Computed values

| formula | space group | system | theory | result |
|---|---|---|---|---|
| AlN | - | sheet | PBE0@PBE | calculated energy gap 4.81 eV |
| BaNi2GeAs | C2/m | -2% uniaxial strain along [010] | SevenNet-0 (machine-learned potential) | volume per atom 20.2 Å^3/atom |